1. tetragonal NaBiF2I2 (P4mm, no. 99): revTPSS calculated smallest direct gap 1.711 eV
2. rhombohedral AgInS2 (R3m, no. 160): HSE06@PBE calculated smallest direct gap 1.666 eV [expt.: AgInS2 (chalcopyrite, I-42d): band gap 1.9 eV (298 K, low-temperature form)]
3. wurtzite AlSb (P63mc, no. 186): revPBE+D3(BJ) calculated smallest direct gap 0.960 eV [expt.: AlSb (zincblende, F-43m): smallest direct gap 2.22 eV (298 K, electroreflectance)]
4. tetragonal Hf2SiN4 (I-42d, no. 122): HSE06@PBE calculated smallest direct gap 2.914 eV
5. stannite-type Cu2ZnSnSe4, at a pressure of 6 GPa: PBE0 calculated smallest direct gap 1.468 eV [expt.: Cu2ZnSnSe4 (kesterite, I-4) at ambient pressure: band gap 1.05 eV (direct, at zone centre, diffuse reflectance and transmission)]
6. rhombohedral LaYAlScO6 (R3, no. 146): PBE calculated smallest direct gap 4.148 eV
7. Al3Se2S, 2D sheet: HSE06@PBE calculated smallest direct gap 2.775 eV
8. tetragonal Li2PbGeS4 (I-4, no. 82), (001)-plane biaxial strain: -3%: LAK calculated smallest direct gap 2.145 eV